| crystal | system | theory | remark | reaction enthalpy at 298 K [eV] |
|---|---|---|---|---|
| reaction MoH2Cp2(g) + 2/3 CH3OH(g) → Mo(s) + 10/3 CH3CCH(g) + 2/3 HCHO(g) | - | ωB97M(2) with measured sublimation enthalpies | the same calculation in ωB97M-V missed its lab check | 4.59 |
| reaction WBr5(g) + 15/17 (CH3)3CNH2(g) → W(s) + 20/17 CH3CCH(g) + 0.4412 N2(g) + 5 HBr(g) | - | ωB97M(2) with measured sublimation enthalpies | the same calculation in ωB97M-V missed its lab check | 4.18 |
| reaction Cu(hfac)(cod)(g) + 21/4 N2O(g) → Cu(s) + cod(g) + 5/4 CF4(g) + 7/2 CO2(g) + 1/4 CO(g) + 21/4 N2(g) + HF(g) | cod: 1,5-cyclooctadiene, hfac: hexafluoroacetylacetonate | ωB97M(2) with measured sublimation enthalpies | the same calculation in ωB97M-V missed its lab check | -16.89 |
| reaction Ir(MeCp)(chd)(g) + 12 H2O(g) → Ir(s) + C6H6(g) + 6 CO2(g) + 33/2 H2(g) | chd: 1,3-cyclohexadiene | ωB97M-V with measured sublimation enthalpies | this method missed its lab check | 4.54 |
| reaction Ru(cymene)(chd)(g) + 2/3 O3(g) → Ru(s) + cyclo[C(C(CH2)(CH3))CHCHC(CH3)CHCH](g) + C6H6(g) + 2 H2O(g) | chd: 1,3-cyclohexadiene, cymene: p-cymene | CCSD(T) with measured sublimation enthalpies | - | -5.52 |
| reaction Cu(P(CH3)3)(acac)(g) + 3 Al(C2H5)3(g) → CuAl2(s) + Al(C2H5)2(acac)(g) + P(CH3)3(g) + 7/2 C2H4(g) + 7/2 C2H6(g) | acac: acetylacetonate | ωB97M(2) with measured sublimation enthalpies and rev-vdW-DF2's formation energy of the solid | the same calculation in ωB97M-V missed its lab check | -1.96 |
| the reaction Sc(acac)3(g) + SiH4(g) → ScSi(s) + 9/4 CH3C(O)CHCCH2(g) + 15/4 CO(g) + 23/4 H2(g) | acac: acetylacetonate | ωB97M(2) with measured sublimation enthalpies and rev-vdW-DF2's formation energy of the solid | the same calculation in ωB97M-V missed its lab check | 12.84 |
| reaction CoCp(CO)2(g) + 5 O2(g) → Co(s) + 5 CO2(g) + 2 CO(g) + 5/2 H2(g) | - | ωB97M-V with measured sublimation enthalpies | this method missed its lab check | -21.33 |
| the reaction Ti(N(CH3)2)4(g) + 2/3 Si3H8(g) → TiSi2(s) + 2 HN(CH3)2(g) + 2 CH3NCH2(g) + 8/3 H2(g) | - | ωB97M(2) with measured sublimation enthalpies and rev-vdW-DF2's formation energy of the solid | the same calculation in ωB97M-V missed its lab check | 1.34 |
| reaction Ni(CH2CHCH2)2(g) + 2 SiH3N(CH3)2(g) → NiSi2(s) + CH3CHCH2(g) + 2 HN(CH3)2(g) + CH2CCH2(g) + 2 H2(g) | - | ωB97M-V with measured sublimation enthalpies and rev-vdW-DF2's formation energy of the solid | this method missed its lab check | -1.20 |
| the reaction Ni(iPr-dad)2(g) + 24 N2O(g) → Ni(s) + 12 CO2(g) + 4 HCN(g) + 14 H2(g) + 24 N2(g) | iPr-dad: 1,4-diisopropyl-1,4-diazabutadiene | ωB97M(2) with measured sublimation enthalpies | the same calculation in ωB97M-V missed its lab check | -63.51 |
| reaction RuH2(PF3)4(g) + AlH(CH3)2(g) → RuAl(s) + 4 PF3(g) + 1/2 H2(g) + 2 CH4(g) | - | ωB97M(2) with measured sublimation enthalpies and rev-vdW-DF2's formation energy of the solid | the same calculation in ωB97M-V missed its lab check | -0.25 |
| reaction Mo((CH3)3CN)2(N(CH3)2)2(g) + 2 SiCl4(g) + 2 H2(g) → MoSi2(s) + 2 CH3C(CH2)CH3(g) + 2 CH3NCH2(g) + N2(g) + 8 HCl(g) | - | ωB97M-V with measured sublimation enthalpies and rev-vdW-DF2's formation energy of the solid | this method missed its lab check | 6.36 |
| the reaction CoCp2(g) + 2 SiH2I2(g) → CoSi2(s) + 2/3 CpH(g) + 10/3 C2H2(g) + 5/3 H2(g) + 2 I2(g) | - | ωB97M(2) with measured sublimation enthalpies and rev-vdW-DF2's formation energy of the solid | the same calculation in ωB97M-V missed its lab check | 8.39 |
| reaction 2 Ni(PF3)4(g) + 3/2 [Al(N(CH3)2)3]2(g) → Ni2Al3(s) + 8 PF3(g) + 9 CH3NCH2(g) + 9/2 H2(g) | - | ωB97M-V with measured sublimation enthalpies and rev-vdW-DF2's formation energy of the solid | this method missed its lab check | 14.87 |